DFT results

DFT-PBEsol predicts that the (100) face of monoclinic AlZnNi4 [C2/m] (11.5 Å slab) has a DOS within ~0.2 eV of EF of 0.946 states/eV per atom. DFT-r2SCAN predicts that the (001) face of tetragonal Nb3Ti4 [I4/mmm] (11.1 Å slab) has a mean nearest-neighbour (NN) spacing of 2.768 Å, a z_max − z_min of the slab's atomic positions of 9.235 Å and a minimum interatomic distance of 2.716 Å. DFT-HSE06 predicts that carbon-site germanium (site 1 of 2) in shortite Ca2Na2C3O9 (1 out of 6) has a lattice constant a of 4.942 Å, a unit-cell edge length b of 11.36 Å, a c lattice constant of 7.324 Å, an average nearest-neighbor distance at the 3-coordinate dopant site of 1.672 Å and a relative variation of the volume per atom of 5.189 %. DFT-r2SCAN predicts that a neutral selenium vacancy (site 1 of 2) in orthorhombic Sc5AsSe4 [Immm] (30-site supercell, all Δμ = 0 relative to the elemental phases) has a formation energy E_f of 4.13 eV. DFT-HSE06 predicts that ZnSiO3 [Pnma] has a computed largest gap near EF of 5.889 eV and a computed HOMO-LUMO gap of 5.889 eV. DFT-HSE06 predicts that hexagonal VInSe2 [P-6m2] (remark: doubtful: it includes the strain energy of another functional's geometry) has a heat of formation of -0.64 eV per atom. HLE17 predicts that a neutral bromine vacancy (site 2 of 2) in monoclinic HgTi2Br4 [C2/m] (28 atoms/cell) (remark: doubtful) has a total magnetization of the cell of 5 Bohr magnetons and a highest spin moment of any atom of 1.730 Bohr magnetons. DD-PBE0 gives nitrogen-site selenium (3-fold site) in orthorhombic CaN6 [Fddd] (2.08% Se-doped) a computed largest gap near EF of 3.784 eV, a computed HOMO-LUMO gap of 3.784 eV, a total magnetization of the cell of 1 Bohr magnetons and a highest spin moment of any atom of 0.198 Bohr magnetons.